Simulation summary

r2SCAN+SOC predicts that the (110) surface of CaMgAgGa [F-43m] (4.9 Å film) (remark: doubtful: it includes the strain energy of another functional's geometry) has an E_surf of 0.65 J/m^2. MACE-MPA-0 (machine-learned potential) gives the (110) surface of Pt3Ni5 [P4/mmm] (9.4 Å film) an E_surf of 2.11 J/m^2. GAM predicts that the (001) facet of CdF6Zr [Fm-3m] (12.7 Å film) (remark: doubtful: it includes the strain energy of another functional's geometry) has an E_surf of 0.29 J/m^2. PET-OMAD-S (machine-learned potential) gives the (10-10) facet of MgSe4Te2Zn5 [P31m] (6.2 Å film) an E_surf of 0.32 J/m^2.